1. cassiterite (tin dioxide), Fe_Sn center, charge -1, 5 unpaired electrons, no free-carrier scattering, 1e20 defects/cm³: HSE06 (partly with r²SCAN force constants) + T-matrix and Boltzmann transport (remark: the same calculation in r2SCAN missed its lab check on dopants that give free carriers; the defect's scattering is probably a little low; leaves out scattering by the defect's spin or reorientation) lattice thermal conductivity at 300 K (perpendicular to c) 37.9 W/(m K), lattice thermal conductivity at 300 K (along c) 55.8 W/(m K)
2. aluminum nitride (AlN), Cr_Al center, neutral, 3 unpaired electrons, 1e20 defects/cm³, averaged over directions: PBEsol (partly with r²SCAN force constants) + T-matrix and Boltzmann transport (remark: the same calculation in r2SCAN missed its lab check; leaves out scattering by the defect's spin or reorientation; from a small supercell, whose images affect the defect strongly; the force constants are rough; sensitive to a small gap between the defect's levels) lattice thermal conductivity at 300 K (free paths limited by boundaries to 20 nm) 28.2 W/(m K), lattice thermal conductivity at 300 K (free paths limited by boundaries to 100 nm) 56.3 W/(m K), lattice thermal conductivity at 300 K (free paths limited by boundaries to 1000 nm) 84.0 W/(m K)
3. diamond (carbon), Niᵢ center, charge +1, 1 unpaired electron, no free-carrier scattering, 1e20 defects/cm³: r²SCAN + T-matrix and Boltzmann transport (remark: this method missed its lab check on dopants that give free carriers; leaves out scattering by the defect's spin or reorientation; may not be converged in the phonon mesh; rough, as its electronic state depends on the k-points; rough, as an atom is too loosely held to be harmonic) lattice thermal conductivity at 300 K (with only the defect's force-constant change, as if it had no mass) 234 W/(m K)
4. 4H-silicon carbide, Ca_C center, 4H polytype, hexagonal (h) C site, charge +2, Ca relaxed off the site, no free-carrier scattering, averaged over directions: r²SCAN + T-matrix and Boltzmann transport (remark: this method missed its lab check on dopants that give free carriers; the defect's scattering is probably a little low; may not be converged in the phonon mesh; rough, as it's largely extrapolated to long waves; rough, as its electronic state depends on the k-points) lattice thermal conductivity at 300 K (1e21 defects/cm³) 54.1 W/(m K)
5. β-gallium(III) oxide in C2/m, Ce_Ga center, octahedral Ga site, charge +1, no free-carrier scattering, 1e20 defects/cm³, averaged over directions: r²SCAN + T-matrix and Boltzmann transport (remark: this method missed its lab check on dopants that give free carriers; the defect's scattering is probably a little low) lattice thermal conductivity at 300 K (with only the defect's force-constant change) 14.0 W/(m K)
6. zinc oxide (ZnO), N_O center, charge +1, 2 unpaired electrons, no free-carrier scattering, averaged over directions: PBEsol (partly with r²SCAN force constants) + T-matrix and Boltzmann transport (remark: the same calculation in r2SCAN missed its lab check on dopants that give free carriers; the defect's scattering is probably a little low; leaves out scattering by the defect's spin or reorientation; from a small supercell, whose images affect the defect strongly; sensitive to a small gap between the defect's levels) lattice thermal conductivity at 300 K (1e17 defects/cm³) 46.4 W/(m K), lattice thermal conductivity at 300 K (1e18 defects/cm³) 46.2 W/(m K), lattice thermal conductivity at 300 K (1e19 defects/cm³) 44.5 W/(m K), lattice thermal conductivity at 300 K (1e20 defects/cm³) 34.6 W/(m K), lattice thermal conductivity at 300 K (1e21 defects/cm³) 15.9 W/(m K)
7. zinc-blende ZnSe in F-43m, Si on Se's site, neutral, 2 unpaired electrons: r²SCAN + T-matrix and Boltzmann transport (remark: this method missed its lab check; leaves out scattering by the defect's spin or reorientation; rough, as its electronic state depends on the k-points) lattice thermal conductivity at 300 K (1e17 defects/cm³) 18.1 W/(m K), lattice thermal conductivity at 300 K (1e18 defects/cm³) 17.6 W/(m K), lattice thermal conductivity at 300 K (1e19 defects/cm³) 15.0 W/(m K), lattice thermal conductivity at 300 K (1e20 defects/cm³) 9.09 W/(m K), lattice thermal conductivity at 300 K (1e21 defects/cm³) 3.35 W/(m K)
8. indium nitride (InN), Y_In center, neutral, 1e20 defects/cm³, averaged over directions: HSE06 (partly with r²SCAN force constants) + T-matrix and Boltzmann transport (remark: the same calculation in r2SCAN missed its lab check) lattice thermal conductivity at 300 K (free paths limited by boundaries to 20 nm) 12.2 W/(m K), lattice thermal conductivity at 300 K (free paths limited by boundaries to 100 nm) 31.3 W/(m K), lattice thermal conductivity at 300 K (free paths limited by boundaries to 1000 nm) 64.4 W/(m K)
9. gallium nitride (GaN), Bi_Ga center, charge +2, no free-carrier scattering, 1e20 defects/cm³, averaged over directions: PBEsol (partly with r²SCAN force constants) + T-matrix and Boltzmann transport (remark: the same calculation in r2SCAN missed its lab check on dopants that give free carriers; the defect's scattering is probably a little low; from a small supercell, whose images affect the defect strongly) lattice thermal conductivity at 300 K (with only the defect's force-constant change) 156 W/(m K)
10. monoclinic hafnia, As_O center, threefold O site, charge +5, As relaxed off the site, like an interstitial beside a vacancy, no free-carrier scattering, 1e20 defects/cm³, averaged over directions: HSE06 (partly with r²SCAN force constants) + T-matrix and Boltzmann transport (remark: the same calculation in r2SCAN missed its lab check on dopants that give free carriers; the defect's scattering is probably a little low; the host's anharmonic force constants fit less well than usual) lattice thermal conductivity at 300 K (with only the defect's force-constant change) 8.63 W/(m K)
11. aluminum arsenide (AlAs), Pᵢ center, charge -1, no free-carrier scattering, 1e20 defects/cm³: r²SCAN + T-matrix and Boltzmann transport (remark: this method missed its lab check on dopants that give free carriers; the defect's scattering is probably a little low) lattice thermal conductivity at 300 K (free paths limited by boundaries to 20 nm) 6.40 W/(m K), lattice thermal conductivity at 300 K (free paths limited by boundaries to 100 nm) 12.4 W/(m K), lattice thermal conductivity at 300 K (free paths limited by boundaries to 1000 nm) 20.5 W/(m K)
12. rhombohedral indium gallium zinc oxide (ZnInGaO₄) in R3m, Al_In center, ordered model, neutral, 1e20 defects/cm³: PBEsol (partly with r²SCAN force constants) + T-matrix and Boltzmann transport (remark: the same calculation in r2SCAN missed its lab check; the real, disordered material conducts heat much less well) lattice thermal conductivity at 300 K (along c) 15.9 W/(m K)
13. indium phosphide (InP), Cᵢ center, charge +2, no free-carrier scattering: r²SCAN + T-matrix and Boltzmann transport (remark: this method missed its lab check on dopants that give free carriers; the defect's scattering is probably a little low) lattice thermal conductivity at 300 K (1e17 defects/cm³) 62.3 W/(m K), lattice thermal conductivity at 300 K (1e18 defects/cm³) 52.4 W/(m K), lattice thermal conductivity at 300 K (1e19 defects/cm³) 32.4 W/(m K), lattice thermal conductivity at 300 K (1e20 defects/cm³) 14.7 W/(m K)
14. bixbyite indium(III) oxide in Ia3̄, Ca_In center, C2-symmetric In site, charge +1, no free-carrier scattering: HSE06 (partly with r²SCAN force constants) + T-matrix and Boltzmann transport (remark: the same calculation in r2SCAN missed its lab check on dopants that give free carriers; the defect's scattering is probably a little low) lattice thermal conductivity at 300 K (1e17 defects/cm³) 12.8 W/(m K), lattice thermal conductivity at 300 K (1e18 defects/cm³) 12.7 W/(m K), lattice thermal conductivity at 300 K (1e19 defects/cm³) 12.5 W/(m K), lattice thermal conductivity at 300 K (1e20 defects/cm³) 11.1 W/(m K), lattice thermal conductivity at 300 K (1e21 defects/cm³) 6.76 W/(m K)
15. germanium (Ge), Nb_Ge center, charge +1, Nb relaxed off the site, like an interstitial beside a vacancy, no free-carrier scattering: HSE06 (partly with r²SCAN force constants) + T-matrix and Boltzmann transport (remark: the same calculation in r2SCAN missed its lab check on dopants that give free carriers; rough, as its electronic state depends on the k-points; the force constants are rough) lattice thermal conductivity at 300 K (1e17 defects/cm³) 66.4 W/(m K), lattice thermal conductivity at 300 K (1e18 defects/cm³) 65.1 W/(m K), lattice thermal conductivity at 300 K (1e19 defects/cm³) 56.3 W/(m K), lattice thermal conductivity at 300 K (1e20 defects/cm³) 32.7 W/(m K)
16. AlSb in F-43m, Mo on Al's site, charge +1, 2 unpaired electrons, no free-carrier scattering, 1e20 defects/cm³: PBEsol (partly with r²SCAN force constants) + T-matrix and Boltzmann transport (remark: the same calculation in r2SCAN missed its lab check on dopants that give free carriers; the defect's scattering is probably a little low; leaves out scattering by the defect's spin or reorientation) lattice thermal conductivity at 300 K (free paths limited by boundaries to 20 nm) 3.68 W/(m K), lattice thermal conductivity at 300 K (free paths limited by boundaries to 100 nm) 7.23 W/(m K), lattice thermal conductivity at 300 K (free paths limited by boundaries to 1000 nm) 13.3 W/(m K)